DFT results

Compound  Symmetry  System  Functional  Remark  Result
bixbyite In₂O₃  No. 206  interstitial H neighboring Zn at the In position, charge 0, C1 symmetry, local vibrational mode: the 3rd highest of 3, a bend or wag of H across its bond to O  DFT-r2SCAN  -  harmonic vibrational frequency 985 cm^-1; harmonic vibrational frequency of the deuterated defect (H → D) 713 cm^-1; harmonic wavenumber after ¹⁶O → ¹⁸O isotopic substitution of one oxygen atom 1.01 Å from the defect's hydrogen 983 cm^-1
clean Si(100)-p(2×2) with buckled dimers  -  gain peak (mostly the rock of CH3 bonded to N) in the infrared difference spectrum (after less before, reacting groups only, field normal to the surface, 20 cm-1 line width) of the step Hf(NEtMe)4 → Hf(NEtMe)3* + NEtMe*, 1.2 nm² cell  r2SCAN+rVV10  the product may have lower forms  harmonic frequency 1233 cm^-1
α-cristobalite SiO2(101) with 4.9 single silanols per nm²  -  gain peak (mostly the O-H stretch of OH bonded to Hf) in the infrared difference spectrum (after less before, reacting groups only, field normal to the surface, 20 cm-1 line width) of the step O-HfCl3* + H2O → O-HfCl2(OH)* + HCl (earlier: HfCl4 binds at O-H and loses Cl as HCl), 1.6 nm² cell  r2SCAN+rVV10  such values missed their lab check in r2SCAN+rVV10; the product may have lower forms  harmonic frequency 3804 cm^-1
hafnon (HfSiO₄)  -  interstitial H, charge -1, C2h symmetry, local vibrational mode: the 2nd highest of 2, a bend or wag of H across its bonds to Si and Si  RPBE at r2SCAN's lattice  -  harmonic vibrational frequency 1411 cm^-1
monoclinic HfO2  P21/c  B on Hf's site, charge 0, C1 symmetry, local vibrational mode: the 3rd highest of 3, mostly of atoms other than the defect's B  HSE06 at r2SCAN's lattice  its lab check passed, but had no case like this  harmonic vibrational frequency 977 cm^-1
hydroxylated α-Al2O3(0001), with 15.3 bridging OH per nm²  -  band of the antisymmetric deformation of CH3 bonded to C (mixed with the antisymmetric deformation of CH3 bonded to O; 4 modes per cell) at the reacting site after the step O-H* + Hf(MeCp)2Me(OMe) → O-Hf(MeCp)2(OMe)* + CH4, 1.4 nm² cell  rev-vdW-DF2  such values missed their lab check in r2SCAN+rVV10; the product may have lower forms  intensity-weighted average harmonic wavenumber 1438 cm^-1
beta-Si₃N₄  -  antisite Si on the N sublattice neighboring Hf at the Si position, charge +4, Cs symmetry, local vibrational mode: the 2nd highest of 4 found about its light atoms, mostly of atoms other than the defect's Si, in a phonon gap  DFT-r2SCAN  its lab check passed, but had no case like this; further local modes may be missing  harmonic vibrational frequency 803 cm^-1; harmonic frequency with the defect's ²⁸Si replaced by ³⁰Si 803 cm^-1
wurtzite GaN  P63mc  N on Ga's site, charge +2, Cs symmetry, local vibrational mode: the highest of 7, mainly a stretch of N-N  HSE06 at r2SCAN's lattice  -  harmonic vibrational frequency 1275 cm^-1
bare Ru(0001)  -  band of the B-Cl stretch of Cl bonded to B and Ru (mixed with the Ru-B stretch of B bonded to two Cl and three Ru; one mode per cell) at the reacting site after the step BCl3 → BCl2* + Cl*, 1.0 nm² cell  r2SCAN+rVV10  such values missed their lab check in r2SCAN+rVV10; the product may have lower forms  harmonic frequency 590 cm^-1
gaseous Lu(OH)⁺  -  doublet, cation of: hydroxolutetium  ωB97X-D3(BJ)  -  harmonic vibrational frequency of mode 1 of 4 (ascending order) 463 cm^-1; harmonic vibrational frequency of mode 2 of 4 (ascending order) 476 cm^-1; harmonic vibrational frequency of mode 3 of 4 (ascending order) 762 cm^-1; harmonic vibrational frequency of mode 4 of 4 (ascending order) 3929 cm^-1
gaseous CdH2  -  name: cadmium dihydride  ωB97X-D3(BJ)  -  harmonic vibrational frequency of mode 1 of 4 (ascending order) 640 cm^-1; harmonic vibrational frequency of mode 2 of 4 (ascending order) 640 cm^-1; harmonic vibrational frequency of mode 3 of 4 (ascending order) 1828 cm^-1; harmonic vibrational frequency of mode 4 of 4 (ascending order) 1857 cm^-1
zinc-blende GaAs  F-43m  Si on As's site next to interstitial H, charge 0, nearly C3v symmetry, local vibrational mode: the highest of 6, mainly a stretch of Si-H  HSE06 at r2SCAN's lattice  rough, as the stretch pulls hard on its neighbours  ω_harm (64-site cell, 1 k-point) 2179 cm^-1
hydroxylated monoclinic ZrO2(-111), with 2.3 terminal OH, 2.3 bridging OH and 2.3 H2O per nm²  -  band of the bend of OH bonded to two Zr (the lower in wavenumber of 2 such; 3 modes per cell), 1.3 nm² cell  r2SCAN+rVV10  such values missed their lab check in r2SCAN+rVV10  intensity-weighted average harmonic wavenumber 753 cm^-1; vibrational wavenumber in the harmonic approximation with hydrogen exchanged for deuterium 563 cm^-1
gaseous TiF3⁻  -  singlet, anion of: titanium trifluoride  ωB97X-D3(BJ)  -  harmonic vibrational frequency of mode 1 of 6 (ascending order) 47 cm^-1; harmonic vibrational frequency of mode 2 of 6 (ascending order) 132 cm^-1; harmonic vibrational frequency of mode 3 of 6 (ascending order) 154 cm^-1; harmonic vibrational frequency of mode 4 of 6 (ascending order) 488 cm^-1; harmonic vibrational frequency of mode 5 of 6 (ascending order) 569 cm^-1; harmonic vibrational frequency of mode 6 of 6 (ascending order) 638 cm^-1
h-BN  -  interstitial H neighboring a N vacancy, at the measured lattice, charge 0, Cs symmetry, local vibrational mode: the only one, mainly a stretch of B-H  DFT-r2SCAN  -  harmonic vibrational frequency 2679 cm^-1; harmonic vibrational frequency of the deuterated defect (H → D) 1979 cm^-1; harmonic frequency with ¹⁰B replacing one ¹¹B atom 1.18 Å from the defect's H 2690 cm^-1
gaseous FeF3  -  name: iron trifluoride  ωB97X-D3(BJ)  -  harmonic vibrational frequency of mode 1 of 6 (ascending order) 140 cm^-1; harmonic vibrational frequency of mode 2 of 6 (ascending order) 155 cm^-1; harmonic vibrational frequency of mode 3 of 6 (ascending order) 159 cm^-1; harmonic vibrational frequency of mode 4 of 6 (ascending order) 661 cm^-1; harmonic vibrational frequency of mode 5 of 6 (ascending order) 740 cm^-1; harmonic vibrational frequency of mode 6 of 6 (ascending order) 741 cm^-1